Calculated properties

SnSi5C6 [P3m1] by r²SCAN -> directionally averaged hole effective mass (harmonic mean) 0.606 mₑ
ordered Ca<sub>0.5</sub>Ba<sub>0.5</sub>H<sub>2</sub> [P-6m2, no. 187] by PBE+D3(BJ) -> directionally averaged hole effective mass (harmonic mean) 0.299 mₑ
AsLi<sub>2</sub>MgO<sub>8</sub>PPb [P3, no. 143] by mBJ (remark: doubtful) -> directionally averaged hole effective mass (harmonic mean) 4.359 mₑ
zinc-blende GaP [F-43m, no. 216] by TASK -> directionally averaged hole effective mass (harmonic mean) 0.244 mₑ; vs experiment: hole mass = 0.6 m_e (weighted average)